Ga₂AlN₂P (P6₃mc), neutral N monovacancy (next to 1 Al and 3 Ga), 36-atom simulation cell | r2SCAN meta-GGA | mean outward shift of the defect site's first shell of neighbours: -0.019 Å | largest shift of a host atom: 0.104 Å
LaPt₃Cu₂ (P6/mmm), neutral La-on-Cu antisite, 36-atom simulation cell | r2SCAN meta-GGA | mean outward shift of the defect site's first shell of neighbours: 0.170 Å | largest shift of a host atom: 0.306 Å
sodium azide (R3̄m), neutral Na monovacancy, 32-atom simulation cell | r2SCAN meta-GGA | mean outward shift of the defect site's first shell of neighbours: 0.189 Å | largest shift of a host atom: 0.198 Å
IrAsTe (Pmn2₁), neutral As monovacancy, 24-atom simulation cell | r2SCAN meta-GGA | mean outward shift of the defect site's first shell of neighbours: 0.021 Å | largest shift of a host atom: 0.263 Å
InGa4BP6 (P1), neutral P vacancy (site 6 of 6), 24-atom cell | r2SCAN meta-GGA | mean outward shift of the defect site's first shell of neighbours: -0.275 Å | largest shift of a host atom: 0.606 Å
MoMn2Co (Fm-3m), neutral Mo vacancy, 32-atom cell | DFT (PBEsol) (remark: doubtful) | mean outward shift of the defect site's first shell of neighbours: -0.106 Å | largest shift of a host atom: 0.106 Å
ZrTa₂C₃ (Immm), neutral Zr monovacancy, 30-atom simulation cell | r2SCAN meta-GGA | mean outward shift of the defect site's first shell of neighbours: 0.031 Å | largest shift of a host atom: 0.130 Å
InAl3N4 (Amm2), neutral Al vacancy (site 1 of 2), 32-atom cell | r2SCAN meta-GGA | mean outward shift of the defect site's first shell of neighbours: 0.245 Å | largest shift of a host atom: 0.400 Å
MgIn₂GeO₆ (R3), neutral In monovacancy (site 2 of 2), 40-atom simulation cell | r2SCAN meta-GGA | mean outward shift of the defect site's first shell of neighbours: 0.146 Å | largest shift of a host atom: 0.181 Å
ScGa₂AlN₄ (Amm2), neutral Ga-on-Al antisite, 32-atom simulation cell | r2SCAN meta-GGA | mean outward shift of the defect site's first shell of neighbours: 0.053 Å | largest shift of a host atom: 0.055 Å
B₄PAs₂Sb (Pmm2), neutral As-on-Sb antisite, 32-atom simulation cell | r2SCAN meta-GGA | mean outward shift of the defect site's first shell of neighbours: -0.121 Å | largest shift of a host atom: 0.122 Å
LaYFe₂CGe₂ (Cm), neutral C monovacancy, 28-atom simulation cell | r2SCAN meta-GGA (remark: doubtful) | mean outward shift of the defect site's first shell of neighbours: -0.366 Å | largest shift of a host atom: 0.447 Å
Hf₄ZrSSe₉ (P3m1), neutral Zr-on-Hf antisite (site 3 of 4), 45-atom simulation cell | r²SCAN+D3(BJ) | mean outward shift of the defect site's first shell of neighbours: 0.019 Å | largest shift of a host atom: 0.019 Å
Ga₂Al₂N₃As (P1), neutral Al monovacancy (site 2 of 4), 32-atom simulation cell | r2SCAN meta-GGA | mean outward shift of the defect site's first shell of neighbours: 0.304 Å | largest shift of a host atom: 0.869 Å
HfTeHI (R3m), neutral I monovacancy, 28-atom simulation cell | r²SCAN+D3(BJ) | mean outward shift of the defect site's first shell of neighbours: -0.341 Å | largest shift of a host atom: 0.724 Å
Nb₄AsP₃ (Pc), neutral Nb monovacancy (next to 2 As and 4 P), 32-atom simulation cell | r2SCAN meta-GGA | mean outward shift of the defect site's first shell of neighbours: -0.025 Å | largest shift of a host atom: 0.110 Å
Li₄NpO₅ (I4/m), neutral O monovacancy (next to 5 Li and 1 Np), 30-atom simulation cell | DFT (PBEsol) | mean outward shift of the defect site's first shell of neighbours: 0.208 Å | largest shift of a host atom: 0.281 Å
Cd2Zn3S3Se2 (Cm), neutral S vacancy (next to 4 Zn), 30-atom cell | r2SCAN meta-GGA | mean outward shift of the defect site's first shell of neighbours: 0.057 Å | largest shift of a host atom: 0.750 Å
Y₄CNSe₂ (P2/m), neutral Se monovacancy (site 2 of 2), 32-atom simulation cell | r2SCAN meta-GGA | mean outward shift of the defect site's first shell of neighbours: -0.018 Å | largest shift of a host atom: 0.041 Å
Na₂AuSn₃ (P6₃/mmc), neutral Au-on-Na antisite (6-fold site), 24-atom simulation cell | r2SCAN meta-GGA | mean outward shift of the defect site's first shell of neighbours: -0.082 Å | largest shift of a host atom: 0.086 Å
NaLi₂AcP₂ (P3̄m1), neutral Li monovacancy, 54-atom simulation cell | r2SCAN meta-GGA | mean outward shift of the defect site's first shell of neighbours: -0.134 Å | largest shift of a host atom: 0.459 Å
VFe₆Ir (P4/mmm), neutral Fe-on-vanadium antisite, 32-atom simulation cell | r2SCAN meta-GGA (remark: doubtful) | mean outward shift of the defect site's first shell of neighbours: -0.015 Å | largest shift of a host atom: 0.016 Å
In₄Al₃P₄As₃ (P1), neutral P-on-In antisite (site 4 of 4), 28-atom simulation cell | HSE06 hybrid DFT | mean outward shift of the defect site's first shell of neighbours: -0.107 Å | largest shift of a host atom: 0.269 Å
Cu₂CdIn₂Se₅ (P1), neutral Se monovacancy (site 5 of 5), 30-atom simulation cell | r2SCAN meta-GGA | mean outward shift of the defect site's first shell of neighbours: -0.067 Å | largest shift of a host atom: 0.678 Å